Calculated properties

Q: What does r2SCAN+rVV10 give for IrO2(110) with a LaOBr(001) overlayer (remark: this method missed its lab check)?
A: The normal component of the film's electronic dielectric tensor is 4.27.